Calculated properties

Calculations on the reaction O-H* + HfCp(OMe)3 → O-Hf(OMe)3* + CpH (HfCp(OMe)3 = (cyclopentadienyl)trimethoxohafnium) at a full inhibitor layer of butanethiol (bound by BuSH + OH* → C4H9S* + H2O; 3.3 per nm²) on a-HfO2 with an OH site density of 6.7 sites/nm² (1.19 nm² cell) with r2SCAN+rVV10 (remark: not checked against measurements; one patch of a glass that a learned potential made) yield a transition-state level, with the zero of energy at the separated reactants of 0.72 eV, an activation energy from the adsorbed state of 1.47 eV, a ΔE‡ shift of the TS level by the inhibitor (inhibited − uninhibited, best site on each) of 2.38 eV, a ΔE_rxn (separated reactants → adsorbed products) of 0.19 eV and a ΔE_rxn (separated reactants → separated products) of 0.72 eV.